Compound  Space group  Case  Functional  Remark  Result  expt.
aqueous cleavage of the Si-O bond of Si(OH)3-OC2H5 (a cluster model of deposited SiO2) by HF2⁻  -  with 3 extra explicit water molecules and 1 M etchant, via an associative route  ωB97M-V/SMD//B3LYP-D4  this method missed its lab check  Gibbs energy of the reactant complex relative to the separated reactants (25 °C) 9.7 kJ/mol; Gibbs energy of the first transition state relative to the separated reactants (Si-F forms and H transfer, 25 °C) 44.5 kJ/mol; Gibbs energy of the first intermediate relative to the separated reactants (adduct, 25 °C) 31.8 kJ/mol; Gibbs energy of the second transition state relative to the separated reactants (2 H transfers, 25 °C) 46.9 kJ/mol; Gibbs energy of the second intermediate relative to the separated reactants (adduct, 25 °C) 26.0 kJ/mol; Gibbs energy of the product complex relative to the separated reactants (25 °C) -2.8 kJ/mol  -
the 180° domain wall on (10-10) in wurtzite Al0.667Mg0.222Ta0.111N  -  the zigzag inversion boundary IDB*, one random arrangement of 216 sites  r2SCAN on r2SCAN+rVV10 geometries  not checked against measurements; the walls aren't all flat  wall energy 198 mJ/m²; mean barrier for the wall to move one step, held flat 318 mJ/m²  -
wurtzite gallium mononitride  P63mc  tungsten interstitial (W_i), charge +3, spin 1/2, about Cs symmetry, nucleus: Ga with 4 N at 1.88 to 2.10 Å and 1 Ga at 2.49 Å, 3.75 Å from the atom with the most spin, mean of 2 alike  HSE06  the isotropic part lacks core polarization  isotropic ⁶⁹Ga hyperfine coupling a 27.1 MHz; axial ⁶⁹Ga hyperfine coupling b (A∥ = a + 2b) 1.39 MHz  -
SiH2Cl2(ads) → SiH2Cl(ads) + Cl(ads) on C54-TiSi2(131) (Si/Ti termination, a < b < c)  -  -  harmonic transition-state theory on rev-vdW-DF2  this method missed its lab check on barriers; it probably has a faster way to split  log10 of the forward rate constant in s⁻¹ (200 °C) 8.8; log10 of the forward rate constant in s⁻¹ (300 °C) 9.5; log10 of the forward rate constant in s⁻¹ (400 °C) 10.0; log10 of the backward rate constant in s⁻¹ (300 °C, per site at unit coverages) -0.4; log10 of the reaction probability per collision from the gas (300 °C) 0.0  -
vanadium(III) nitride (VN)  P-6m2  Al solute, chemical potentials bounded by the elemental phases or spontaneous vacancy formation, competing compounds not considered  optB86b-vdW on r2SCAN geometries  the same calculation in r2SCAN missed its lab check; a structure wasn't relaxed in its final electronic state; this route is in doubt  equilibrium activation energy of diffusion by V vacancies, from its most stable site (V-rich) 6.79 eV; equilibrium activation energy of diffusion by N vacancies, from its most stable site (V-rich) 7.60 eV; equilibrium activation energy of diffusion by V vacancies, from its most stable site (N-rich) 4.06 eV; equilibrium activation energy of diffusion by N vacancies, from its most stable site (N-rich) 15.81 eV  -
reaction Mo((CH3)3CN)2(N(CH3)2)(NH)* + H* → Mo((CH3)3CN)2(NH)* + HN(CH3)2* on Mo/N-terminated β-Mo2N(001)  -  -  optB88-vdW//rev-vdW-DF2  the same calculation in rev-vdW-DF2 missed its lab check; the program warned about an electronic state; the saddle is only one stage's, and another may be higher; DFT didn't follow the whole path  activation barrier from the separately adsorbed reactants 1.63 eV  -
gaseous In(tBu)2  -  name: bis(tert-butyl)indium  ωB97M-V//ωB97X-D3(BJ)  -  In 5p share of the orbital emptied by vertical ionization 42 %; C 2p share of the orbital emptied by vertical ionization 24 %; In 5s share of the orbital emptied by vertical ionization 18 %; H 1s share of the orbital emptied by vertical ionization 6 %; share of the orbital emptied by vertical ionization that lies outside the free atoms' occupied shells 6 %; root-mean-square radius of the orbital emptied by vertical ionization 2.2 Å  -
L21 Ni2ZrAl  -  -  r²SCAN  the lattice has imaginary phonons at 295 K in one or more functionals  lattice constant a 6.0839 Å  a = 6.123 Å (Cu2MnAl type)